Calculated properties

LaSiAs3 (Pna21), (110) surface, ending in La over LaAs by r2SCAN meta-GGA → outer atoms move out from slab middle (La) -0.42 Å
ZnBeTe2 (0 1 0) (#31), ZnTe-terminated, with BeTe beneath by r²SCAN+rVV10 → outer atoms move out from slab middle (Te) 0.22 Å, outer atoms move out from slab middle (Zn) -0.49 Å
AgGeTaO5 (0 0 1) (#15), terminated by a half layer of AgGeO, with O beneath by r2SCAN meta-GGA → outer atoms move out from slab middle (Ag) 0.27 Å, outer atoms move out from slab middle (Ge) -0.48 Å, outer atoms move out from slab middle (O) 0.87 Å
Co5Si (1 3 0) (#59), Co5Si-terminated, with Co5Si beneath by r2SCAN meta-GGA → outer atoms move out from slab middle (Si) 0.07 Å
Zr5AgSn3 (10-10) (#193), Sn-terminated, with Zr beneath by r2SCAN meta-GGA → outer atoms move out from slab middle (Sn) 0.04 Å
Y2ScN3 (10-11) (#164), terminated by a half layer of Sc, with N beneath by r2SCAN meta-GGA → outer atoms move out from slab middle (Sc) -0.30 Å
LiYCu2P2 (P-3m1), (10-10) surface, ending in half a plane of LiY over CuP by r2SCAN meta-GGA → outer atoms move out from slab middle (Li) -0.43 Å, outer atoms move out from slab middle (Y) -0.28 Å
Sr4CaTe5 (I4/mmm), (112) surface, ending in SrTe over SrTe and CaTe by r²SCAN+rVV10 → outer atoms move out from slab middle (Sr) -0.06 Å, outer atoms move out from slab middle (Te) 0.14 Å
FeB-type YPt (Pnma), (210) surface, ending in Pt over Y by r2SCAN meta-GGA → outer atoms move out from slab middle (Pt) -0.18 Å
SrPd2P2 (I4/mmm), (101) surface, ending in P over Pd by r2SCAN meta-GGA → outer atoms move out from slab middle (P) -0.10 Å
Ge2TeSe (R-3m), (10-11) surface, ending in half a plane of Se over Ge by r2SCAN meta-GGA → outer atoms move out from slab middle (Se) -0.01 Å
C12H8Cl2N4Ni (0 0 1) (#14), N-terminated, with C beneath by r²SCAN+rVV10 → outer atoms move out from slab middle (N) -0.23 Å
hexagonal Sb2Te (P-3m1), (01-11) surface, ending in half a plane of Te over Sb by r²SCAN+rVV10 → outer atoms move out from slab middle (Te) -0.10 Å
PtS (0 0 1) (#84), terminated by a half layer of Pt, with 2 S beneath by r2SCAN meta-GGA → outer atoms move out from slab middle (Pt) -0.67 Å
InF (0 0 1) (#129), In-terminated, with 2 F beneath by r²SCAN+rVV10 → outer atoms move out from slab middle (In) 0.14 Å
MAB phase Mn2AlB2 (0 0 1), terminated by a half layer of Mn, with AlB2 beneath by r2SCAN meta-GGA → outer atoms move out from slab middle (Mn) -0.01 Å
Cs2Li3GaO4 (Ibam), (010) surface, ending in Li over Cs by r2SCAN meta-GGA → outer atoms move out from slab middle (Li) -0.41 Å
Tb2MgGe2 (1 1 0) (#127), terminated by a half layer of Mg, with Tb beneath by r2SCAN meta-GGA → outer atoms move out from slab middle (Mg) -0.10 Å
C2H6K3O8P (P-1), (1-10) surface, ending in H (out of HO) over half a plane of H2O2, O (out of HO), H (out of HO), K, half a plane of H2O2, KH, O (out of HO) and O by r²SCAN+rVV10 → outer atoms move out from slab middle (H) 0.05 Å
SnP3 (R-3m), (0001) surface, ending in Sn over 3 P by r2SCAN meta-GGA → outer atoms move out from slab middle (Sn) -0.06 Å
LiYbAs (1 0 0) (#62), Yb-terminated, with Li beneath by r2SCAN meta-GGA → outer atoms move out from slab middle (Yb) -0.16 Å
CaIr2Si2 (1 0 1) (#139), Si-terminated, with Ir beneath by r2SCAN meta-GGA → outer atoms move out from slab middle (Si) 0.21 Å
2-MnP4 (P-1), (100) surface, ending in P over P and P by r2SCAN meta-GGA → outer atoms move out from slab middle (P) -0.04 Å
C14 NbCo2 (10-10), Nb2Co-terminated, with 2 Co beneath by r2SCAN meta-GGA → outer atoms move out from slab middle (Nb) -0.17 Å, outer atoms move out from slab middle (Co) -0.05 Å
BaLaAgSe2S (Cmcm), (011) surface, ending in Ag over Se by r²SCAN+rVV10 → outer atoms move out from slab middle (Ag) -0.23 Å
GaBr2 (1 0 0) (#52), Ga-terminated, with a half layer of Br and 2 Br beneath by r²SCAN+rVV10 → outer atoms move out from slab middle (Ga) -0.23 Å
rock-salt PbTe (Fm-3m), (111) surface, ending in half a plane of Pb over Te by r²SCAN+rVV10 → outer atoms move out from slab middle (Pb) -0.42 Å
CuAu-ordered Ga2AsP (P-4m2), (112) surface, ending in Ga2AsP over Ga2AsP by r2SCAN meta-GGA → outer atoms move out from slab middle (Ga) -0.43 Å, outer atoms move out from slab middle (P) 0.15 Å, outer atoms move out from slab middle (As) 0.28 Å
Sc6CN2 (2 0 -1) (#12), terminated by 3 Sc, with CN2 beneath by r2SCAN meta-GGA → outer atoms move out from slab middle (Sc) 0.01 Å
Heusler Fe2TiSn (1 1 1), terminated by a half layer of Sn, with Fe beneath by r2SCAN meta-GGA → outer atoms move out from slab middle (Sn) -0.01 Å
CaNiSi2O6 clinopyroxene (1 1 0), O-terminated, with Ni beneath by r²SCAN+U → outer atoms move out from slab middle (O) 0.02 Å
B2 OsAl (1 1 0), OsAl-terminated, with OsAl beneath by r2SCAN meta-GGA → outer atoms move out from slab middle (Os) -0.04 Å, outer atoms move out from slab middle (Al) 0.02 Å